Relaxed structures from a DFT study of K on Al's site in GaAlSb2 (P-4m2)

They can include metastable forms and reference structures, such as a clean host or a free molecule. Learned potentials proposed many of the starting structures, and made any amorphous part.

A periodic cell (Al11Ga12KSb24, charge -2), relaxed in r2SCAN+rVV10:
48
Lattice="-4.3383 -8.6766 -6.1288 4.3383 -8.6766 6.1288 -8.6766 4.3383 6.1288" pbc="T T T"
Al -6.45 -6.61 -3.218
K -1.912 -5.439 -2.661
Sb -6.452 -4.458 -1.651
Sb -6.502 -8.706 -1.554
Sb -2.125 -8.475 -1.553
Sb -2.146 -12.902 -1.537
Sb -2.175 -3.154 -0.652
Ga -4.275 -8.773 -0.065
Ga -8.603 -4.495 -0.148
Ga -0.021 -13.177 0.04
Ga -0.05 -8.785 0.014
Ga -4.398 -4.376 0.043
Ga -0.007 -0.026 0.001
Ga 0.065 -4.29 0.108
Sb -8.724 -2.404 1.374
Sb -4.35 -10.912 1.502
Sb 0.025 -10.948 1.531
Sb -8.682 -6.596 1.469
Sb -4.341 -6.599 1.485
Sb 0.02 -6.551 1.496
Sb 0.134 -15.303 1.559
Sb -4.454 -2.175 1.608
Sb 0.119 -2.124 1.653
Al -6.527 -10.912 3.034
Al -2.163 -10.907 3.037
Al -6.519 -6.581 3.026
Al -2.161 -6.537 3.018
Al -6.669 -2.221 3.023
Al -2.18 -2.184 3.029
Al -10.736 -6.329 3.173
Sb -6.529 -13.1 4.549
Sb -2.161 -8.712 4.541
Sb -6.535 -8.747 4.576
Sb 2.184 -8.501 4.567
Sb -6.564 -4.405 4.568
Sb -2.183 -4.37 4.563
Sb -6.566 -0.048 4.565
Ga -4.32 -8.882 6.076
Ga -0.006 -8.732 6.107
Ga -4.376 -4.447 6.071
Ga -0.002 -4.385 6.09
Ga -4.356 -0.092 6.066
Sb -4.378 -6.644 7.582
Sb -0.024 -6.558 7.614
Sb -4.353 -2.26 7.596
Al -2.212 -6.565 9.133
Al -6.495 -6.36 9.196
Al -6.504 -2.014 9.161

A periodic cell (Al11Ga12KSb24), relaxed in r2SCAN+rVV10:
48
Lattice="-4.3383 -8.6766 -6.1288 4.3383 -8.6766 6.1288 -8.6766 4.3383 6.1288" pbc="T T T"
Al -6.436 -6.503 -3.181
K -2.054 -6.203 -1.801
Sb -6.499 -8.672 -1.596
Sb -6.522 -4.355 -1.579
Sb -2.135 -13.194 -1.504
Sb -2.16 -9.179 -1.474
Sb -2.159 -3.312 -1.03
Ga -4.344 -8.75 -0.057
Ga -8.661 -4.283 -0.005
Ga -4.441 -4.187 0.05
Ga -12.951 -4.236 0.071
Sb -8.597 -6.554 1.407
Sb -4.274 -6.508 1.417
Sb -0.021 -6.526 1.414
Sb -4.357 -10.873 1.521
Sb -0.023 -10.916 1.493
Sb -8.873 -2.213 1.59
Sb -4.428 -2.078 1.641
Sb 0.114 -2.071 1.625
Sb 0.224 -15.191 1.696
Al -2.171 -10.85 3.047
Al -10.696 -6.767 2.979
Al -6.463 -6.551 2.989
Al -2.144 -6.526 3.012
Al -6.666 -2.175 3.028
Al -2.142 -2.161 3.028
Al -6.53 -10.879 3.052
Sb -6.52 -4.378 4.533
Sb -2.143 -4.344 4.525
Sb -6.505 -13.039 4.59
Sb -6.493 -8.701 4.567
Sb -2.167 -8.683 4.563
Sb -6.541 -0.002 4.565
Sb 2.194 -8.707 4.669
Ga -4.326 -4.367 6.023
Ga -4.33 -0.045 6.036
Ga -4.321 -8.822 6.108
Ga -0.037 -8.661 6.141
Ga -8.681 -4.449 6.081
Ga -0.006 -4.346 6.093
Ga -8.637 -8.816 6.157
Ga -8.583 0.161 6.213
Sb -4.268 -6.549 7.516
Sb -0.002 -6.489 7.644
Sb -4.325 -2.218 7.577
Al -6.457 -6.456 8.95
Al -6.507 -2.248 9.088
Al -2.182 -6.505 9.168

A periodic cell (Al11Ga12KSb24, atomic moments summing to 1 μB), relaxed in r2SCAN+rVV10 with forces of up to 0.11 eV/Å left:
48
Lattice="-4.3383 -8.6766 -6.1288 4.3383 -8.6766 6.1288 -8.6766 4.3383 6.1288" pbc="T T T"
Al -6.454 -6.493 -3.216
K -2.028 -6.468 -1.913
Sb -2.149 -13.085 -1.559
Sb -6.527 -8.653 -1.634
Sb -6.548 -4.347 -1.618
Sb -2.187 -9.417 -1.118
Sb -2.186 -3.548 -1.067
Ga -0.011 -17.249 0.029
Ga -4.47 -8.738 0.02
Ga -8.674 -4.259 -0.039
Ga -4.476 -4.288 0.019
Sb -8.625 -6.497 1.396
Sb -0.018 -6.507 1.445
Sb -4.411 -10.906 1.548
Sb 0.027 -10.928 1.525
Sb -4.321 -6.515 1.468
Sb -8.833 -2.18 1.537
Sb -4.383 -2.103 1.541
Sb 0.18 -15.184 1.634
Sb 0.049 -2.086 1.555
Al -10.755 -6.632 2.943
Al -2.175 -10.833 3.017
Al -6.516 -6.543 3.007
Al -2.159 -6.515 3.023
Al -2.162 -2.176 3.022
Al -6.623 -2.148 2.956
Al -6.578 -10.882 3.076
Sb -2.179 -8.676 4.549
Sb -6.508 -4.338 4.496
Sb -2.167 -4.34 4.54
Sb -6.525 0.008 4.523
Sb -6.542 -13.041 4.598
Sb -6.517 -8.688 4.564
Sb 2.187 -8.576 4.564
Ga -4.351 -4.351 6.047
Ga -4.34 -0.002 6.029
Ga -8.667 -8.789 6.138
Ga -4.335 -8.773 6.093
Ga -0.006 -8.657 6.068
Ga -8.581 -4.412 6.141
Ga -0.004 -4.353 6.08
Ga -8.579 0.085 6.168
Sb -4.312 -6.536 7.541
Sb -0.015 -6.508 7.608
Sb -4.334 -2.174 7.555
Al -2.192 -6.483 9.143
Al -6.454 -6.37 9.074
Al -6.498 -2.154 9.088

A periodic cell (Al11Ga12KSb24, charge -1, atomic moments summing to 0.5 μB), relaxed in r2SCAN+rVV10 with forces of up to 0.11 eV/Å left:
48
Lattice="-4.3383 -8.6766 -6.1288 4.3383 -8.6766 6.1288 -8.6766 4.3383 6.1288" pbc="T T T"
Al -6.434 -6.541 -3.198
K -2.035 -5.932 -2.092
Sb -6.488 -8.682 -1.583
Sb -6.5 -4.395 -1.597
Sb -2.14 -13.104 -1.523
Sb -2.131 -8.919 -1.522
Sb -2.16 -3.234 -0.796
Ga -4.306 -8.773 -0.06
Ga 0.015 -13.156 0.029
Ga -8.646 -4.35 -0.046
Ga -4.437 -4.276 0.071
Sb -8.631 -6.567 1.437
Sb 0 -6.549 1.445
Sb -4.351 -10.896 1.521
Sb 0.013 -10.938 1.518
Sb -4.295 -6.56 1.451
Sb -8.818 -2.252 1.501
Sb 0.186 -15.239 1.617
Sb -4.435 -2.11 1.624
Sb 0.117 -2.087 1.639
Al -6.525 -10.893 3.047
Al -2.158 -10.878 3.041
Al -6.482 -6.563 3.005
Al -2.142 -6.534 3.016
Al -6.666 -2.182 3.026
Al -2.156 -2.173 3.033
Al -10.711 -6.63 3.075
Sb -6.528 -4.383 4.543
Sb -2.161 -4.359 4.546
Sb -6.514 -13.065 4.573
Sb -6.509 -8.718 4.569
Sb -2.15 -8.698 4.551
Sb 2.193 -8.624 4.58
Sb -6.543 -0.016 4.572
Ga -4.324 -0.052 6.046
Ga -4.31 -8.818 6.083
Ga 0.001 -8.686 6.115
Ga -8.683 -4.46 6.11
Ga -4.346 -4.393 6.055
Ga -0.002 -4.363 6.093
Ga -8.657 -12.968 6.152
Ga -8.573 0.105 6.247
Sb -4.316 -6.583 7.553
Sb -0.005 -6.52 7.63
Sb -4.327 -2.22 7.582
Al -6.468 -6.47 9.095
Al -6.502 -2.159 9.111
Al -2.189 -6.53 9.151

A periodic cell (Al11Ga12KSb24), relaxed in r2SCAN+rVV10 with forces of up to 0.11 eV/Å left:
48
Lattice="-4.3383 -8.6766 -6.1288 4.3383 -8.6766 6.1288 -8.6766 4.3383 6.1288" pbc="T T T"
Al -6.433 -6.505 -3.181
K -1.841 -6.184 -1.825
Sb -6.533 -8.664 -1.587
Sb -6.529 -4.357 -1.59
Sb -2.14 -13.217 -1.491
Sb -2.207 -9.142 -1.498
Sb -2.18 -3.299 -1.038
Ga -0.046 -8.788 -0.064
Ga -4.37 -8.745 -0.059
Ga -8.679 -4.3 -0.043
Ga -4.45 -4.192 0.037
Ga -12.939 -4.227 0.101
Sb -8.636 -6.548 1.403
Sb -4.287 -6.503 1.408
Sb -0.026 -6.519 1.409
Sb -4.37 -10.873 1.514
Sb -0.03 -10.908 1.485
Sb -8.862 -2.197 1.504
Sb -4.436 -2.078 1.63
Sb 0.107 -2.066 1.645
Sb 0.255 -15.182 1.739
Al -6.551 -10.875 3.032
Al -2.179 -10.851 3.037
Al -10.707 -6.779 3.012
Al -6.488 -6.538 2.965
Al -2.151 -6.51 2.997
Al -6.686 -2.168 2.996
Al -2.161 -2.15 3.033
Sb -6.512 -8.691 4.54
Sb -2.157 -8.671 4.536
Sb -6.556 -4.367 4.513
Sb -2.156 -4.336 4.52
Sb -6.578 0.007 4.542
Sb -6.531 -13.035 4.573
Sb 2.197 -8.724 4.7
Ga -4.353 -4.342 5.996
Ga -4.378 -0.034 6.026
Ga -4.32 -8.793 6.051
Ga -0.048 -8.656 6.144
Ga -0.017 -4.348 6.091
Ga -8.631 -8.824 6.168
Ga -8.595 0.188 6.223
Sb -4.28 -6.532 7.481
Sb -0.005 -6.487 7.648
Sb -4.353 -2.209 7.566
Al -6.457 -6.455 8.933
Al -2.202 -6.496 9.146
Al -6.521 -2.266 9.094

A periodic cell (Al11Ga12KSb24), relaxed in r2SCAN+rVV10:
48
Lattice="-4.3383 -8.6766 -6.1288 4.3383 -8.6766 6.1288 -8.6766 4.3383 6.1288" pbc="T T T"
Al -6.45 -6.484 -3.173
K -2.062 -6.325 -1.796
Sb -6.528 -8.65 -1.587
Sb -6.537 -4.335 -1.574
Sb -2.16 -13.112 -1.489
Sb -2.196 -9.289 -1.297
Sb -2.178 -3.411 -1.059
Ga -4.417 -8.736 0.002
Ga -8.673 -4.254 -0.005
Ga -4.449 -4.199 0.047
Ga 0.018 -17.242 0.072
Ga 0.008 -13.129 0.057
Sb -8.617 -6.516 1.417
Sb -0.038 -6.502 1.441
Sb -0.014 -10.906 1.541
Sb -4.303 -6.49 1.452
Sb -4.403 -10.869 1.572
Sb -8.88 -2.18 1.585
Sb -4.426 -2.078 1.627
Sb 0.061 -2.068 1.609
Sb 0.202 -15.184 1.696
Al -10.739 -6.683 2.955
Al -6.495 -6.532 3.016
Al -2.164 -6.504 3.037
Al -6.669 -2.147 3.017
Al -6.579 -10.862 3.09
Al -2.188 -10.823 3.062
Al -2.167 -2.151 3.051
Sb -6.541 -4.345 4.537
Sb -6.534 -13.027 4.614
Sb -6.527 -8.677 4.592
Sb -2.182 -8.661 4.582
Sb -2.174 -4.324 4.555
Sb -6.556 0.021 4.566
Sb 2.178 -8.654 4.652
Ga -4.343 -8.784 6.115
Ga -0.035 -8.654 6.138
Ga -8.661 -4.435 6.135
Ga -4.361 -4.339 6.052
Ga -0.03 -4.323 6.119
Ga -4.359 -0.014 6.051
Ga -8.608 0.152 6.208
Sb -4.29 -6.522 7.538
Sb -0.012 -6.482 7.648
Sb -4.359 -2.18 7.596
Al -6.457 -6.411 9.008
Al -6.53 -2.192 9.127
Al -2.193 -6.48 9.174

A periodic cell (Al11Ga12KSb24, charge -1, atomic moments summing to 0.5 μB), relaxed in r2SCAN+rVV10:
48
Lattice="-4.3383 -8.6766 -6.1288 4.3383 -8.6766 6.1288 -8.6766 4.3383 6.1288" pbc="T T T"
Ga -4.327 -8.669 -6.113
Al -6.449 -6.602 -3.218
Sb -6.484 -4.429 -1.684
Sb -2.134 -8.469 -1.57
Sb -2.147 -12.919 -1.525
Sb -6.513 -8.681 -1.541
Sb -2.235 -3.318 -0.713
Ga -8.616 -4.533 -0.167
Ga -4.28 -8.741 -0.065
Ga -0.054 -8.761 -0.006
Ga -0.021 -13.162 0.056
Ga -4.494 -4.392 0.06
Ga 0.086 -4.269 0.147
Sb -8.61 -2.428 1.329
Sb -4.357 -10.881 1.501
Sb 0.018 -10.921 1.534
Sb -8.68 -6.609 1.475
Sb -4.34 -6.589 1.513
Sb 0.015 -6.541 1.5
Sb 0.146 -15.283 1.587
Sb -4.376 -2.133 1.558
Sb 0.121 -2.094 1.656
Al -6.526 -10.905 3.039
Al -2.174 -10.862 3.029
Al -6.523 -6.591 3.04
Al -2.155 -6.51 3.031
Al -6.607 -2.245 3.014
Al 2.152 -10.656 3.088
Al -2.152 -2.167 3.065
Al -10.729 -6.348 3.175
K -10.461 -1.116 3.367
Sb -6.533 -13.095 4.551
Sb -6.542 -8.752 4.592
Sb -2.174 -8.683 4.551
Sb 2.188 -8.488 4.604
Sb -6.552 -4.41 4.571
Sb -2.193 -4.36 4.584
Sb -6.565 -0.053 4.558
Ga -4.334 -8.874 6.081
Ga -0.017 -8.665 6.097
Ga -4.388 -4.458 6.098
Ga -0.006 -4.356 6.095
Ga -4.363 -0.103 6.083
Sb -4.388 -6.656 7.621
Sb -0.027 -6.521 7.625
Sb -4.351 -2.266 7.607
Al -2.212 -6.561 9.143
Al -6.499 -2.023 9.162

A periodic cell (Al11Ga12KSb24, charge -1, atomic moments summing to 0.5 μB), relaxed in r2SCAN+rVV10 with forces of up to 0.10 eV/Å left:
48
Lattice="-4.3383 -8.6766 -6.1288 4.3383 -8.6766 6.1288 -8.6766 4.3383 6.1288" pbc="T T T"
Al -6.441 -6.483 -3.203
K -1.781 -7.197 -2.296
Sb -6.542 -8.629 -1.596
Sb -6.504 -4.343 -1.601
Sb -2.166 -13.123 -1.549
Sb -2.184 -4.224 -1.543
Sb -2.217 -9.756 -0.788
Ga -8.65 -4.193 -0.081
Ga -4.335 -4.241 -0.063
Ga -0.025 -17.284 0.049
Ga -0.005 -13.115 0.036
Ga -4.482 -8.706 0.065
Sb -0.008 -6.473 1.415
Sb -8.682 -6.407 1.427
Sb -8.732 -2.023 1.374
Sb -4.342 -6.446 1.455
Sb -4.348 -2.119 1.511
Sb 0.001 -2.141 1.532
Sb 0.186 -15.197 1.625
Sb -4.473 -10.909 1.597
Sb 0.07 -10.948 1.594
Al -6.592 -2.094 2.913
Al -2.193 -10.85 3.009
Al -10.823 -6.595 2.997
Al -6.532 -6.483 2.989
Al -2.155 -6.465 2.969
Al -2.172 -2.143 3.04
Al -6.63 -10.863 3.117
Sb -2.139 -8.631 4.477
Sb -6.553 -4.282 4.494
Sb -2.184 -4.318 4.543
Sb -6.559 0.04 4.525
Sb -6.561 -13.031 4.613
Sb 2.191 -8.664 4.582
Sb -6.548 -8.628 4.553
Ga -4.297 -8.604 5.982
Ga -4.377 -4.266 6.043
Ga -4.385 0.081 6.048
Ga -0.009 -8.666 6.065
Ga -0.026 -4.354 6.103
Ga -8.715 0.094 6.07
Ga -8.59 -4.44 6.207
Sb -4.341 -6.446 7.543
Sb -0.011 -6.515 7.616
Sb -4.371 -2.105 7.578
Al -2.199 -6.463 9.129
Al -6.536 -2.229 9.113
Al -6.423 -6.485 9.195

A periodic cell (Al11Ga12KSb24, charge -2), relaxed in r2SCAN+rVV10:
48
Lattice="-4.3383 -8.6766 -6.1288 4.3383 -8.6766 6.1288 -8.6766 4.3383 6.1288" pbc="T T T"
Al -6.481 -6.605 -3.196
K -2.082 -5.435 -2.681
Sb -6.477 -4.452 -1.619
Sb -2.167 -12.901 -1.531
Sb -6.505 -8.706 -1.54
Sb -2.127 -8.474 -1.54
Sb -2.184 -3.157 -0.643
Ga -4.277 -8.776 -0.051
Ga -8.624 -4.461 -0.097
Ga -0.042 -13.191 0.037
Ga -0.057 -8.799 0.03
Ga -0.045 -0.064 -0.016
Ga -4.412 -4.37 0.065
Ga 0.044 -4.315 0.111
Sb -8.748 -2.371 1.435
Sb 0.067 -15.338 1.527
Sb 0.007 -10.969 1.539
Sb -4.361 -10.913 1.521
Sb -8.687 -6.587 1.491
Sb -4.347 -6.6 1.498
Sb 0.005 -6.565 1.51
Sb -4.464 -2.172 1.632
Sb 0.107 -2.14 1.657
Al -6.523 -6.574 3.046
Al -2.173 -6.539 3.038
Al -2.185 -2.184 3.043
Al -6.535 -10.905 3.057
Al -2.175 -10.91 3.055
Al 2.163 -10.702 3.071
Al -6.672 -2.21 3.056
Al -10.751 -6.326 3.181
Sb -6.536 -13.092 4.571
Sb -6.541 -8.739 4.597
Sb -2.18 -8.715 4.558
Sb 2.151 -8.505 4.562
Sb -6.568 -4.401 4.592
Sb -2.193 -4.369 4.58
Sb -6.568 -0.041 4.594
Ga -4.331 -8.866 6.107
Ga -0.024 -8.735 6.124
Ga -4.381 -4.432 6.093
Ga -0.014 -4.386 6.108
Ga -4.354 -0.08 6.084
Sb -4.385 -6.628 7.604
Sb -0.044 -6.559 7.628
Sb -4.356 -2.245 7.616
Al -2.223 -6.56 9.158
Al -6.517 -2.011 9.167

A periodic cell (Al11Ga12KSb24, charge -2), relaxed in r2SCAN+rVV10:
48
Lattice="-4.3383 -8.6766 -6.1288 4.3383 -8.6766 6.1288 -8.6766 4.3383 6.1288" pbc="T T T"
Al -6.493 -6.448 -3.19
Al -2.174 -11.014 -3.059
Sb -2.182 -13.214 -1.568
Sb -6.548 -8.593 -1.583
Sb -2.132 -4.578 -1.612
Sb -6.492 -4.309 -1.593
Sb -2.219 -9.837 -0.669
Ga -8.722 -8.544 -0.058
Ga -4.268 -4.25 -0.107
Ga -0.055 -4.227 -0.056
Ga -8.637 -4.127 -0.058
Ga -0.038 -13.009 0.014
Ga -4.449 -8.644 0.041
Ga -0.069 -17.25 0.056
Sb 0.018 -6.436 1.432
Sb -8.656 -1.917 1.368
Sb -8.713 -6.356 1.47
Sb -4.362 -6.411 1.466
Sb -4.311 -2.117 1.471
Sb 0.01 -2.11 1.538
Sb 0.075 -15.113 1.553
Sb -4.487 -10.857 1.596
Sb 0.1 -10.871 1.596
Al -6.533 -2.073 2.914
Al -2.187 -10.828 2.983
Al -6.536 -6.45 3.007
Al -2.151 -6.433 2.956
Al -2.168 -2.112 3.048
Al -6.63 -10.846 3.132
K -10.579 -3.296 3.346
Sb -2.125 -8.603 4.455
Sb -6.548 -4.245 4.507
Sb -6.549 0.055 4.54
Sb -6.566 -13.003 4.643
Sb 2.183 -8.801 4.555
Sb -6.551 -8.602 4.561
Sb -2.183 -4.298 4.55
Ga -4.273 -8.515 5.962
Ga -0.001 -8.643 6.062
Ga -0.018 -4.312 6.11
Ga -4.376 -4.236 6.061
Ga -8.632 -4.353 6.171
Sb -0.041 -6.486 7.606
Sb -4.36 -6.414 7.582
Sb -4.371 -2.073 7.591
Al -6.529 -2.328 9.13
Al -2.205 -6.441 9.152
Al -6.431 -6.703 9.266

A periodic cell (Al23Ga24KSb48), relaxed in r2SCAN+rVV10:
96
Lattice="8.6766 0 -12.2576 4.3383 13.0149 -6.1288 8.6766 4.3383 12.2576" pbc="T T T"
Al 10.869 10.823 -15.315
Sb 10.85 8.664 -13.77
Sb 10.83 13.015 -13.806
Ga 13.018 8.687 -12.25
Ga 12.961 12.967 -12.255
Ga 8.696 0.085 -12.185
Ga 8.692 4.222 -12.176
Ga 8.683 13.007 -12.25
Sb 8.653 6.489 -10.771
Sb 13.096 6.46 -10.816
Sb 17.341 15.195 -10.765
Sb 8.672 10.84 -10.718
Sb 12.999 10.814 -10.661
Sb 8.88 2.153 -10.564
Al 10.888 6.572 -9.4
Al 6.581 2.154 -9.282
Al 6.526 6.508 -9.176
Al 15.196 10.839 -9.155
Al 6.506 10.855 -9.165
Al 10.818 10.879 -9.152
Al 15.199 15.182 -9.184
K 10.895 2.405 -7.912
Sb 6.503 4.314 -7.675
Sb 10.886 8.622 -7.635
Sb 6.512 8.672 -7.637
Sb 15.197 8.659 -7.63
Sb 6.514 13.016 -7.619
Sb 10.862 13.038 -7.626
Sb 15.196 13.016 -7.634
Sb 10.844 5.342 -7.107
Ga 4.36 4.324 -6.109
Ga 4.335 8.673 -6.122
Ga 8.678 8.668 -6.108
Ga 13.05 8.68 -6.081
Ga 13.028 13.028 -6.109
Ga 17.361 13.008 -6.105
Ga 8.69 13.121 -6.094
Ga 8.57 4.477 -6.038
Ga 13.111 4.472 -6.032
Sb 8.728 2.177 -4.653
Sb 8.738 10.872 -4.659
Sb 4.365 2.156 -4.594
Sb 4.317 6.504 -4.594
Sb 17.355 10.838 -4.584
Sb 4.335 10.854 -4.623
Sb 13.026 10.863 -4.584
Sb 13.025 15.19 -4.576
Sb 17.37 15.185 -4.59
Sb 8.583 6.588 -4.451
Sb 13.102 6.592 -4.455
Al 6.541 10.643 -3.195
Al 6.552 2.143 -3.095
Al 15.199 15.181 -3.054
Al 2.195 2.154 -3.042
Al 2.164 6.472 -3.034
Al 6.416 6.453 -2.963
Al 10.843 6.512 -3.029
Al 15.269 6.527 -2.954
Al 10.85 10.831 -3.047
Al 15.193 10.83 -3.036
Sb 2.171 4.31 -1.488
Sb 6.508 4.258 -1.497
Sb 10.856 4.333 -1.508
Sb 15.219 4.323 -1.486
Sb 6.509 8.626 -1.477
Sb 10.853 8.681 -1.49
Sb 15.222 8.695 -1.453
Sb 10.854 13.02 -1.534
Sb 15.175 13.018 -1.517
Sb 6.506 12.407 -1.27
Ga 4.346 4.183 0.033
Ga 8.68 4.319 0.008
Ga 13.034 4.336 0.009
Ga 8.688 8.667 0.032
Ga 13.027 8.667 0.022
Ga 8.726 12.937 0.042
Ga 13.008 13.007 0.012
Ga 17.347 13.012 -0.003
Sb 8.682 6.492 1.541
Sb 13.014 6.503 1.544
Sb 13.031 10.843 1.543
Sb 13.019 15.183 1.535
Sb 8.718 10.803 1.607
Sb 4.165 2.138 1.672
Al 6.446 2.155 2.987
Al 6.512 6.493 3.078
Al 10.851 6.488 3.079
Al 10.896 10.816 3.118
Al 10.846 15.187 3.063
Sb 6.513 4.311 4.596
Sb 10.845 4.329 4.626
Sb 10.86 8.649 4.638
Sb 10.842 13.012 4.612
Ga 8.67 4.337 6.143
Ga 8.687 8.662 6.155
Sb 8.7 6.502 7.68

A periodic cell (Al23Ga24KSb48, charge -1, atomic moments summing to 0.5 μB), relaxed in r2SCAN+rVV10:
96
Lattice="8.6766 0 -12.2576 4.3383 13.0149 -6.1288 8.6766 4.3383 12.2576" pbc="T T T"
Al 10.84 6.48 -15.289
Al 10.869 10.834 -15.31
Sb 10.845 8.672 -13.764
Sb 10.85 13.032 -13.809
Ga 12.995 12.962 -12.262
Ga 8.698 4.247 -12.175
Ga 8.679 8.674 -12.236
Ga 12.996 8.693 -12.217
Sb 13.048 6.47 -10.782
Sb 17.345 15.177 -10.773
Sb 8.687 6.493 -10.741
Sb 12.988 10.848 -10.67
Sb 8.674 10.872 -10.729
Sb 8.831 2.129 -10.631
Al 10.883 6.61 -9.271
Al 6.529 6.509 -9.186
Al 6.508 10.858 -9.18
Al 15.191 10.853 -9.175
Al 10.815 10.976 -9.15
K 10.827 2.57 -8.049
Sb 6.513 4.316 -7.683
Sb 10.861 8.777 -7.688
Sb 6.511 8.677 -7.648
Sb 15.18 8.684 -7.636
Sb 6.508 13.022 -7.633
Sb 15.2 13.026 -7.638
Sb 10.85 13.116 -7.615
Sb 10.863 5.437 -6.943
Ga 4.357 0.01 -6.136
Ga 4.364 4.334 -6.13
Ga 8.697 8.671 -6.138
Ga 13.004 8.702 -6.11
Ga 17.366 13.015 -6.109
Ga 8.675 13.121 -6.094
Ga 13.032 13.055 -6.117
Ga 8.595 4.441 -6.04
Ga 13.114 4.425 -6.046
Sb 8.716 10.867 -4.663
Sb 4.363 2.176 -4.602
Sb 8.713 2.167 -4.649
Sb 4.312 6.508 -4.598
Sb 4.328 10.858 -4.641
Sb 13.021 10.88 -4.593
Sb 17.35 10.851 -4.579
Sb 13.057 15.22 -4.585
Sb 17.38 15.199 -4.598
Sb 8.572 6.591 -4.483
Sb 13.11 6.594 -4.499
Al 6.528 10.681 -3.19
Al 2.189 2.164 -3.055
Al 6.55 2.196 -3.092
Al 10.858 2.171 -3.07
Al 10.847 6.527 -3.081
Al 10.837 10.842 -3.061
Al 6.418 6.51 -2.968
Al 15.257 6.57 -2.974
Al 15.18 10.861 -3.037
Al 15.22 15.208 -3.047
Sb 10.852 13.036 -1.557
Sb 2.173 4.315 -1.489
Sb 6.519 4.317 -1.504
Sb 15.188 4.337 -1.536
Sb 10.863 4.354 -1.54
Sb 6.482 8.67 -1.468
Sb 10.846 8.682 -1.513
Sb 15.221 8.726 -1.451
Sb 15.189 13.04 -1.507
Sb 6.509 12.562 -1.386
Ga 4.359 4.211 0.029
Ga 13.03 4.348 -0.008
Ga 8.701 4.354 -0.006
Ga 17.338 4.405 0.016
Ga 8.679 8.683 0.016
Ga 13.016 8.678 0.016
Ga 8.707 12.96 -0.004
Ga 13.003 13.014 -0.006
Sb 8.669 6.517 1.54
Sb 13.004 6.51 1.533
Sb 13.027 10.855 1.534
Sb 13.016 15.186 1.523
Sb 8.706 10.829 1.568
Sb 4.187 2.161 1.655
Al 6.473 2.168 2.961
Al 15.245 6.497 2.966
Al 10.834 15.182 3.041
Al 6.493 6.509 3.079
Al 10.839 6.516 3.071
Al 10.876 10.835 3.095
Sb 6.524 4.315 4.582
Sb 10.851 4.359 4.623
Sb 10.853 8.675 4.632
Sb 10.844 13.021 4.604
Ga 8.668 4.34 6.129
Ga 8.676 8.678 6.149
Ga 13.011 13.007 6.125
Sb 8.696 6.511 7.665

A periodic cell (Al23Ga24KSb48, charge -2), relaxed in r2SCAN+rVV10:
96
Lattice="8.6766 0 -12.2576 4.3383 13.0149 -6.1288 8.6766 4.3383 12.2576" pbc="T T T"
Al 10.843 6.494 -15.293
Al 10.885 10.868 -15.306
Sb 15.199 13.171 -13.885
Sb 10.857 8.684 -13.77
Sb 10.889 13.042 -13.774
Ga 13.125 12.971 -12.306
Ga 8.673 0.029 -12.244
Ga 8.688 4.266 -12.174
Ga 8.694 8.674 -12.232
Ga 13.005 8.671 -12.205
Sb 17.357 15.168 -10.752
Sb 8.749 2.11 -10.685
Sb 8.716 6.502 -10.703
Sb 13.008 6.455 -10.738
Sb 8.688 10.871 -10.734
Sb 13.021 10.853 -10.715
Al 6.535 6.52 -9.175
Al 10.872 6.708 -9.156
Al 6.515 10.86 -9.191
Al 15.192 10.853 -9.174
Al 10.868 10.999 -9.211
K 10.977 3.215 -8.722
Sb 6.517 4.319 -7.677
Sb 10.894 13.124 -7.683
Sb 6.525 8.692 -7.637
Sb 15.178 8.689 -7.626
Sb 10.853 8.89 -7.637
Sb 6.522 13.015 -7.647
Sb 15.206 13.042 -7.65
Sb 10.854 5.564 -6.769
Ga 8.74 13.011 -6.176
Ga 4.375 0.021 -6.137
Ga 4.366 4.348 -6.127
Ga 8.624 4.376 -6.06
Ga 4.362 8.701 -6.099
Ga 8.688 8.693 -6.089
Ga 13.012 8.72 -6.081
Ga 17.372 13.044 -6.119
Ga 13.037 13.066 -6.126
Ga 13.1 4.408 -6.027
Sb 8.7 2.145 -4.632
Sb 4.371 2.186 -4.596
Sb 4.326 6.52 -4.59
Sb 4.379 10.868 -4.586
Sb 8.672 10.876 -4.6
Sb 13.019 10.906 -4.585
Sb 17.355 10.87 -4.589
Sb 13.079 15.223 -4.593
Sb 17.396 15.217 -4.599
Sb 8.57 6.564 -4.499
Sb 13.138 6.594 -4.472
Al 10.842 15.164 -3.156
Al 10.856 2.2 -3.073
Al 6.554 2.268 -3.08
Al 10.845 6.547 -3.081
Al 10.837 10.883 -3.053
Al 15.234 15.23 -3.052
Al 2.203 2.179 -3.048
Al 6.436 6.629 -2.975
Al 15.287 6.604 -2.953
Al 6.528 10.943 -3.004
Al 15.185 10.902 -3.049
Sb 2.184 4.333 -1.48
Sb 6.527 4.422 -1.531
Sb 10.856 4.373 -1.529
Sb 15.203 4.356 -1.53
Sb 10.841 8.705 -1.512
Sb 6.486 8.773 -1.46
Sb 15.227 8.778 -1.457
Sb 10.823 13.048 -1.513
Sb 15.198 13.064 -1.502
Ga 4.396 4.215 0.021
Ga 8.69 4.373 0.001
Ga 13.029 4.375 -0.008
Ga 8.677 8.715 0.031
Ga 13.017 8.711 0.01
Ga 8.592 12.983 -0.037
Ga 12.998 13.037 -0.008
Sb 4.333 2.063 1.503
Sb 8.655 6.535 1.54
Sb 12.988 6.535 1.529
Sb 13.034 10.879 1.542
Sb 13.017 15.201 1.525
Sb 8.703 10.87 1.567
Al 15.213 6.496 2.984
Al 6.482 6.516 3.084
Al 10.827 6.546 3.07
Al 10.87 10.877 3.095
Al 10.834 15.209 3.053
Sb 6.506 4.311 4.579
Sb 10.864 4.384 4.62
Sb 10.855 8.705 4.631
Sb 10.874 13.055 4.626
Ga 8.669 4.351 6.117
Ga 8.677 8.691 6.15
Sb 8.711 6.517 7.667
